DFT results

a-SiCN:H (24 at.% Si, 31 at.% C, 28 at.% N and 17 at.% H, ρ = 2.571 g/cm³)
functional: r2SCAN+rVV10
remark: a learned potential made the glass
Young's modulus: 204 GPa
mean coordination number: 3.37
bond length averaged over all bonds: 1.681 Å
ΔE$_{form}$: -0.335 eV atom⁻¹
p: 1.1 GPa

amorphous Al73Hf27 oxynitride with 47% N
functional: r2SCAN with HSE06's shift
remark: a learned potential made the glass
calculated Tauc bandgap E$_g$: 4.07 eV
refractive index at 633 nm: 2.072

a-Zr–Hf–Al–Si–O–N (23.8 at.% Zr, 5.9 at.% Hf, 4.5 at.% Al, 3 at.% Si, 44.6 at.% O and 18.2 at.% N)
functional: r²SCAN
remark: a learned potential made the glass
static k value: 23.4

a-AsSbSe (atomic ratio As:Sb:Se = 5:60:35)
functional: r2SCAN with HSE06's shift
remark: a learned potential made the glass
refractive index at 1550 nm: 5.013

a-In–Zn–Sn–Ge–O (11.7 at.% In, 11.3 at.% Zn, 10.5 at.% Sn, 5.5 at.% Ge and 60.9 at.% O)
functional: r2SCAN with HSE06's shift
remark: a learned potential made the glass
refractive index at 633 nm: 2.032

amorphous Ti74Ta19Ba7 oxide
functional: r2SCAN+rVV10
remark: a learned potential made the glass
mass density: 5.020 g/cm^3
Young's modulus: 114 GPa
mean cation coordination number: 5.95
bond length averaged over all bonds: 2.049 Å
ΔE$_{form}$: -3.27 eV atom⁻¹

a-Zr–Ta–Hf–O (14.2 at.% Zr, 10.1 at.% Ta, 7.3 at.% Hf and 68.4 at.% O)
functional: r2SCAN+rVV10
remark: a learned potential made the glass
mass density: 7.133 g/cm^3
Young's modulus: 132 GPa
mean cation coordination number: 6.25
bond length averaged over all bonds: 2.079 Å
ΔE$_{form}$: -3.45 eV atom⁻¹

a-In–Zn–Sn–O (19 at.% In, 14.5 at.% Zn, 7.9 at.% Sn and 58.7 at.% O)
functional: r2SCAN+rVV10
remark: a learned potential made the glass
mass density: 6.464 g/cm^3
Young's modulus: 107 GPa
mean cation coordination number: 5.25
bond length averaged over all bonds: 2.093 Å
ΔE$_{form}$: -1.71 eV atom⁻¹

a-Hf–Ba–O (28.6 at.% Hf, 7.1 at.% Ba and 64.3 at.% O)
functional: r2SCAN+rVV10
remark: a learned potential made the glass
mass density: 8.402 g/cm^3
Young's modulus: 114 GPa
mean cation coordination number: 6.56
bond length averaged over all bonds: 2.275 Å
ΔE$_{form}$: -3.68 eV atom⁻¹

a-SiC$_{0.435}$N$_{0.739}$ (ρ = 2.736 g/cm³)
functional: r²SCAN
remark: a learned potential made the glass
static k value: 10.0

amorphous As19Se81
functional: HSE
remark: a learned potential made the glass
calculated energy gap excluding band tails: 2.14 eV

amorphous As29Ge23S24Se24
functional: r²SCAN
remark: a learned potential made the glass
static k value: 11.0

a-Hf–Sc–Zr–Al–O (12.9 at.% Hf, 9.3 at.% Sc, 8.2 at.% Zr, 5.4 at.% Al and 64.2 at.% O)
functional: r²SCAN
remark: a learned potential made the glass
static k value: 19.7

amorphous Nb35Al33Zr19Si13 oxide
functional: r2SCAN with HSE06's shift
remark: a learned potential made the glass
calculated Tauc bandgap E$_g$: 4.40 eV
refractive index at 633 nm: 1.928

a-Hf–La–Si–O (13.4 at.% Hf, 11.6 at.% La, 10.2 at.% Si and 64.7 at.% O)
functional: r2SCAN+rVV10
remark: a learned potential made the glass
mass density: 6.291 g/cm^3
Young's modulus: 89.8 GPa
mean cation coordination number: 5.82
bond length averaged over all bonds: 2.170 Å
ΔE$_{form}$: -3.54 eV atom⁻¹

amorphous Si71Zn29 oxide
functional: r2SCAN+rVV10
remark: a learned potential made the glass
mass density: 2.865 g/cm^3
Young's modulus: 63.6 GPa
mean cation coordination number: 3.96
bond length averaged over all bonds: 1.721 Å
ΔE$_{form}$: -2.63 eV atom⁻¹